Calculated properties

Q: What does r2SCAN give for an excess bromine atom in a-Ru50Ta50 (results from individual cells averaged) (remark: not checked against measurements; the chain of hops may not join up in DFT; a learned potential made the glass)?
A: The zero-point vibrational energy correction to the activation energy of permeation, with respect to Br2 gas is 0.02 eV.